Calculated properties

Within DFT-r2SCAN, LaCu2SiP [I4mm] is found to have a nearest-neighbour Si–P distance of 2.34 Å, a nearest-neighbour Cu–Si distance of 2.38 Å and a nearest-neighbour La–P distance of 3.13 Å.
Li2BiIO6 [R-3] was studied in DFT-r2SCAN, where its nearest-neighbour I–O distance equals 1.88 Å, its nearest-neighbour Li–O distance equals 1.95 Å and its nearest-neighbour Bi–O distance equals 2.36 Å.
C10H18O2 [P21] was studied in r2SCAN+rVV10, where its nearest-neighbour H–O distance equals 0.97 Å, its nearest-neighbour C–H distance equals 1.09 Å and its nearest-neighbour C–O distance equals 1.23 Å.
Within r2SCAN+U, scottyite (BaCu2Si2O7) is found to have a nearest-neighbour Si–O distance of 1.61 Å, a nearest-neighbour Cu–O distance of 1.92 Å and a nearest-neighbour Ba–O distance of 2.72 Å.